Within r2SCAN, As2CoGa3GeNi5 [No. 31] is found to have a bulk modulus of 145 GPa.
AgS2Sc [No. 5] was studied in r2SCAN, where its bulk modulus equals 74 GPa.
Within r2SCAN+U, Fe8O18Ti3 [No. 8] is found to have a bulk modulus of 104 GPa.
Within r2SCAN, Na3Ba3GaAs4 [P63mc] is found to have a bulk modulus of 31 GPa.
Fe2Ge2Zr [No. 139] was studied in r2SCAN, where its bulk modulus equals 142 GPa.
CMn2Mo [No. 62] was studied in r2SCAN, where its bulk modulus equals 178 GPa.
Within r2SCAN, Pt6ScZr [No. 166] is found to have a bulk modulus of 231 GPa.
F2O10Si4V3 [No. 12] was studied in r2SCAN+rVV10, where its bulk modulus equals 56 GPa.
Measurements on Mg0.25Fe0.75O (alloy, magnesiowüstite, Fm-3m) find a bulk modulus of 151 GPa (single crystal, slightly cation-deficient, contains some Fe3+, hydrostatic compression). Fe3MgO4 [No. 31] was studied in r2SCAN+U, where its bulk modulus equals 139 GPa.
Experiment gives AgI (Fm-3m) a bulk modulus of 26 GPa (B1, 298 K, high-pressure phase, extrapolated to zero pressure, Birch-Murnaghan fit with K0' assumed 5.4, high-pressure X-ray diffraction). rock-salt AgI was studied in r2SCAN, where its bulk modulus equals 39 GPa.
Within PBEsol, HMg2Pd2 [No. 64] is found to have a bulk modulus of 101 GPa.
Within r2SCAN, As2Mn2Tl3 [No. 139] is found to have a bulk modulus of 39 GPa.
C2CuF12Fe2GeO4 [No. 15] was studied in r2SCAN+U+rVV10, where its bulk modulus equals 58 GPa.
Mg4O9Ru2 [No. 165] was studied in r2SCAN, where its bulk modulus equals 163 GPa.
GaMnPd2 [No. 139] was studied in r2SCAN, where its bulk modulus equals 152 GPa.
Mn3NaO6 [No. 63] was studied in r2SCAN+U+rVV10, where its bulk modulus equals 71 GPa.